Computed values

monatomic hydrogen adsorbed on the (0001) facet of Ru after adsorption of ethyl-Cp groups to an areal density of 2.5 nm⁻², 1.59 nm² surface supercell
functional: rev-vdW-DF2
total net Bader charge summed over the adsorbate atoms: -0.28 e
ΔΦ_ads: -0.01 eV
highest harmonic wavenumber of the adsorbate: 1116 cm^-1

Mo(PhEt)2 adsorbed on Mo(110) precovered with 4.6 H per nm², 1.75 nm² cell, PhEt: ethylbenzene
functional: rev-vdW-DF2
total net Bader charge summed over the adsorbate atoms: -0.59 e
ΔΦ_ads: -1.08 eV
highest harmonic wavenumber of the adsorbate: 3094 cm^-1